Computed values

r²SCANh run on triclinic Li2HgSiSe3Te [P1, No. 1], P1 order with 67% unlike pairs finished: calculated band gap = 2.8 eV
HSE06@PBE run on Ga4P3F3 [Cm] finished: calculated band gap = 2.9 eV
r²SCANh run on trigonal Ge2CdS2Te [P-3m1, No. 164] finished: calculated band gap = 0.9 eV
r²SCAN+rVV10 run on trigonal TiSnPtSe6 [P312, No. 149], at 8 GPa finished: calculated band gap = 0.0 eV